Simulation summary

Compound; Symmetry; Case; Theory; Remark; Result; measured
Fe3Sn; -; (0001) film, about 8 Å thick, with Ge for the outermost Sn; DFT-PBEsol; -; "D(E) averaged from about 0.2 eV below to about 0.2 eV above EF 0.766 states/eV per atom; spin polarization near the Fermi level -27.87 %; maximum site-projected spin moment 2.445 Bohr magnetons"; -
Nb3Ga2; P4/mbm; -; DFT-PBEsol; -; D(E) averaged from about 0.4 eV below to about 0.4 eV above EF 0.419 states/eV per atom; -
ordered Sn0.5Ge0.5Se0.5Te0.5; R3m; (11-20)-oriented surface, thickness t = 4.2 Å; DFT-PBE; -; ionisation energy 4.72 eV; -
MnAu4; I4/m; -; DFT-PBEsol; -; "D(E) averaged from about 0.2 eV below to about 0.2 eV above EF 0.305 states/eV per atom; spin polarization near the Fermi level -4.97 %; maximum site-projected spin moment 3.931 Bohr magnetons"; ordered moment 4.15 μB (for Mn, ordered alloy)
PtPdSi; I-4m2; (100)-oriented surface, thickness t = 10.1 Å; DFT-r2SCAN; -; surface energy γ 1.36 J m-2; -
ordered Si1.5Ge0.5C; Imm2; (100)-oriented surface, thickness t = 4.7 Å; DFT-PBE; -; electron work function 5.26 eV; -
ordered In0.2Ga0.4Al0.4As; Cm; -; PET-OMAD-S (machine-learned potential); without LO-TO splitting; highest phonon wavenumber at q = 0 (without LO–TO splitting) 351 cm⁻¹; -
Zn3SeTe2; I-4m2; -; PBE+D3(BJ); -; "computed maximum bandgap in the neighbourhood of the Fermi energy 1.126 eV; computed energy gap between occupied and unoccupied states 1.126 eV"; -
Mn3Ir; P6_3/mmc; (0001)-oriented surface, thickness t = 8.0 Å; DFT-PBE; doubtful; electron work function 4.77 eV; -
LiIrAl2; Fm-3m; neutral vacant Li site, 32-atom simulation cell; DFT-PBEsol; -; D(E) averaged from about 0.4 eV below to about 0.4 eV above EF 0.386 states/eV per atom; -
Zr3CN2; P-3m1; neutral vacant C site, 24-site supercell, all Δμ = 0 relative to the elemental phases; DFT-PBE; doubtful: it includes the strain energy of another functional's geometry; energy of formation 1.60 eV; -
cobalt monoboride; Pnma; (010)-oriented surface, thickness t = 9.1 Å; DFT (LDA); doubtful; D(E) averaged from about 0.2 eV below to about 0.2 eV above EF 0.280 states/eV per atom; -
BiSbN2F2; C2/c; -; PBE+D3(BJ); without LO-TO splitting; highest phonon wavenumber at q = 0 (without LO–TO splitting) 659 cm⁻¹; -
ordered AlAs0.25P0.75; P-43m; -; DFT-PBEsol; -; "theoretical density 2.724 g/cm³; ⟨dNN⟩ 2.383 Å; unit-cell edge length a 5.519 Å; average distance from P to its 4 nearest neighbors 2.376 Å; average distance from As to its 4 nearest neighbors 2.432 Å"; -
InGaAsSb; P3m1; (11-20) surface, 6.6 Å film; PBE+D3; doubtful: it includes the strain energy of another functional's geometry; surface energy γ 0.45 J m-2; -
PtPdSe4; P2_1/c; (010)-oriented surface, thickness t = 8.9 Å; DFT-PBEsol; -; computed VBM–CBM gap 0.30 eV; -
chalcopyrite copper aluminum sulfide; -; -; DFT-HSE06; -; computed VBM–CBM gap 3.04 eV; band gap 3.49 eV (chalcopyrite, direct)
double perovskite strontium aluminum tantalate; Fm-3m; neutral Sr antisite on the Al site, 40-site supercell, all Δμ = 0 relative to the elemental phases; PET-OMat-S (machine-learned potential); -; energy of formation 6.33 eV; -
HfCoIrSi2; Cmme; (110) surface, 9.5 Å film; DFT-r2SCAN; -; "D(E) averaged from about 0.2 eV below to about 0.2 eV above EF 0.448 states/eV per atom; spin polarization near the Fermi level -7.77 %; maximum site-projected spin moment 0.825 Bohr magnetons"; -
bismuth oxytelluride; I4/mmm; -; DFT-PBEsol; -; V/N 19.9 A^3/atom; -
TiMoRe2; Fm-3m; (110)-oriented surface, thickness t = 4.4 Å; DFT-PBEsol; doubtful: it includes the strain energy of another functional's geometry; surface energy γ 3.28 J m-2; -
BaAg2TiS4; I222; (010)-oriented surface, thickness t = 7.0 Å; DFT-r2SCAN; -; electron affinity χ 4.33 eV; -
NbW2O8; Amm2; -; DFT-PBEsol; -; D(E) averaged from about 0.4 eV below to about 0.4 eV above EF 0.170 states/eV per atom; -
ordered In0.5Ga0.5As; Cm; (010)-oriented surface, thickness t = 6.3 Å; DFT (LDA); -; electron affinity χ 4.65 eV; -